4H-silicon carbide, carbon-on-silicon antisite defect neighboring a phosphorus substitutional on silicon, 4H polytype, charge 0, spin 1/2, on the quasi-cubic site of Si and the quasi-cubic site of Si, about C1 symmetry, nucleus: Si with 4 C at 1.88 to 1.93 Å, 3.03 Å from the atom with the most spin
functional: DD-PBE0 on HSE06 geometries
remark: this charge is never the stable one; the isotropic part lacks core polarization
²⁹Si isotropic hyperfine coupling constant: -23.4 MHz
anisotropic part b of the silicon-29 hyperfine interaction (where A∥ = a + 2b): -1.61 MHz

diamond cubic silicon, tin on a lattice site neighboring tellurium on a lattice site, charge +1, spin 1/2, about C3v symmetry, nucleus: Si with 4 Si at 2.35 to 2.36 Å, 3.62 Å from the atom with the most spin, mean of 6 alike
functional: r2SCAN on HSE06 geometries
remark: probably depends on the cell's size; the isotropic part lacks core polarization
²⁹Si isotropic hyperfine coupling constant: -9.88 MHz
anisotropic part b of the silicon-29 hyperfine interaction (where A∥ = a + 2b): -0.49 MHz

alpha-quartz SiO2 (P3221), C on O's site next to S on O's site, charge +1, spin 1/2, about C1 symmetry, nucleus: Si with 3 O at 1.60 to 1.64 Å and 1 C at 1.86 Å, 1.86 Å from the atom with the most spin
functional: DD-PBE0 on HSE06 geometries
remark: the isotropic part lacks core polarization
²⁹Si isotropic hyperfine coupling constant: 38.7 MHz
anisotropic part b of the silicon-29 hyperfine interaction (where A∥ = a + 2b): -2.31 MHz

beta-silicon nitride, hafnium substitutional on silicon neighboring a hafnium substitutional on silicon, charge -1, spin 1/2, about C1 symmetry, nucleus: Si with 4 N at 1.66 to 1.74 Å, 3.06 Å from the atom with the most spin
functional: r2SCAN on HSE06 geometries
remark: the isotropic part lacks core polarization
²⁹Si isotropic hyperfine coupling constant: -48.0 MHz
anisotropic part b of the silicon-29 hyperfine interaction (where A∥ = a + 2b): -2.41 MHz

hafnium silicate (HfSiO4) (I41/amd, #141), phosphorus substitutional on silicon neighboring an oxygen vacancy, charge 0, spin 1/2, about Cs symmetry, nucleus: Si with 4 O at 1.63 Å, 7.21 Å from the atom with the most spin
functional: HSE06
remark: this charge is never the stable one; the isotropic part lacks core polarization
²⁹Si isotropic hyperfine coupling constant: -10.6 MHz
anisotropic part b of the silicon-29 hyperfine interaction (where A∥ = a + 2b): -0.61 MHz

sinoite (disilicon dinitride oxide), vanadium substitutional on silicon, charge 0, spin 1/2, about C1 symmetry, nucleus: Si with 1 O at 1.62 Å and 3 N at 1.72 Å, 3.03 Å from the atom with the most spin, mean of 2 alike
functional: DD-PBE0 on HSE06 geometries
remark: the isotropic part lacks core polarization
²⁹Si isotropic hyperfine coupling constant: -26.5 MHz
anisotropic part b of the silicon-29 hyperfine interaction (where A∥ = a + 2b): -1.89 MHz

zinc-blende GeSi (F-43m, #216), nickel substitutional on silicon, an ordered alloy, charge -1, spin 1/2, about Cs symmetry, nucleus: Si with 4 Ge at 2.40 to 2.42 Å, 3.74 Å from the atom with the most spin, mean of 2 alike
functional: r2SCAN on HSE06 geometries
remark: not the lowest state that a search found; not HSE06's ground state; the isotropic part lacks core polarization
²⁹Si isotropic hyperfine coupling constant: -20.1 MHz
anisotropic part b of the silicon-29 hyperfine interaction (where A∥ = a + 2b): -2.24 MHz